Within GGA-PBEsol, Rh at the Co position (site 2 of 3) in trigonal Co₃Pd₅Ni₂ (P3m1, no. 156) (Rh doping level: 11.1%) is found to have an electronic density of states near the Fermi level (within about 0.4 eV) of 1.255 states/eV per atom, a spin polarization around the Fermi energy of -54.92 %, a net magnetic moment of the simulation cell (spin only) of 24.9 μ_B and a maximum local spin moment of 2.014 μ_B.